crystal  system  functional  remark  quadrupole coupling C_Q of ⁶⁷Zn [MHz]
amorphous indium zinc oxide with an atomic In:Zn ratio of 1:5  Zn atom (bonded to 5 O; 3.47 Å from the defect) at interstitial H (charge -1; as H on metal; nearest metals Zn at 1.7 Å, In at 1.9 Å, Zn at 2.7 Å, Zn at 2.8 Å and Zn at 3.0 Å)  LAK on r2SCAN geometries  such values missed their lab check; a learned potential made the glass; usually not the lowest form at this charge; includes a lasting rearrangement of the glass; the sign means little, as η is near 1  -12.2